Calculated properties

Formula	Space group	Case	Theory	Remark	Magnetic moment per atom [Bohr magnetons per atom]
Pd3Cr	Pm-3m	-	r2SCAN-L	-	0.74
(11-20)-oriented PdMnS2 surface	R-3m	7.8 Å thick film	PBEsol	-	0.53
(11-20)-oriented corundum-type V2O3 surface	-	7.2 Å thick film	r2SCAN	doubtful	0.19
Ni4Fe3	Immm	-	r2SCAN	-	1.64
NpAsS	P4/nmm	-	r2SCAN	-	1.27
VTe5	Cmcm	freestanding sheet, 2 monolayers	PBEsol	-	0.16
(10-10)-oriented AlMn2O6 surface	P-31m	12.2 Å thick film	r2SCAN	-	0.56
(100)-oriented Fe5O8 surface	C2/m	9.5 Å thick film	HSE06	doubtful: the run may have ended in a false, metastable or unconverged electronic or spin state	1.08
ZnFe	P4/mmm	-	HISS	-	1.41
CuC4N2H4Cl2	C2/m	-	LDA	-	0.08
(100)-oriented Mn2YbGe2 surface	I4/mmm	3.9 Å thick film	r2SCAN	4f moments left out	1.41
RhMnCl6	C2	-	HSE06	-	0.50